Calculations on hexagonal SrPt2Si (P6222) with r2SCAN yield a wavelength of the dip in R(λ) of 620 nm and a reflectivity at the bottom of the spectral dip of 38 %.
Calculations on hexagonal La2Mg6Sn3 (P-62m) with r2SCAN yield a wavelength of the dip in R(λ) of 540 nm and a reflectivity at the bottom of the spectral dip of 54 %.
Calculations on hexagonal ZrH2Cl3 (P63/mmc) with r2SCAN+rVV10 yield a wavelength of the dip in R(λ) of 470 nm and a reflectivity at the bottom of the spectral dip of 6 %.
With r2SCAN, we obtain for hexagonal Th2ScAl3 (P63/mmc) a wavelength of the dip in R(λ) of 740 nm and a reflectivity at the bottom of the spectral dip of 65 %.
With r2SCAN, we obtain for YIrGa3 (Pm-3m) a wavelength of the dip in R(λ) of 400 nm and a reflectivity at the bottom of the spectral dip of 46 %.
With r2SCAN+rVV10, we obtain for tetragonal In4SnTe5 (I4/mmm) a wavelength of the dip in R(λ) of 740 nm and a reflectivity at the bottom of the spectral dip of 31 %.
Calculations on hexagonal Ti3Nb3GeSi2 (P-62m) with r2SCAN yield a wavelength of the dip in R(λ) of 440 nm and a reflectivity at the bottom of the spectral dip of 41 %.
With r2SCAN, we obtain for CaMg2Au4 (I4/mmm) a wavelength of the dip in R(λ) of 650 nm and a reflectivity at the bottom of the spectral dip of 58 %.
With r2SCAN, we obtain for Y2FeAu (P4/mmm) a wavelength of the dip in R(λ) of 450 nm and a reflectivity at the bottom of the spectral dip of 37 %.
With r2SCAN, we obtain for hexagonal YIrAs (P-62m) a wavelength of the dip in R(λ) of 460 nm and a reflectivity at the bottom of the spectral dip of 40 %.
Calculations on orthorhombic Pa2BeB10 (Pbam) with r2SCAN yield a wavelength of the dip in R(λ) of 550 nm and a reflectivity at the bottom of the spectral dip of 36 %.
With r2SCAN, we obtain for hexagonal Ba2PdCuP2 (P-6m2) a wavelength of the dip in R(λ) of 720 nm and a reflectivity at the bottom of the spectral dip of 29 %.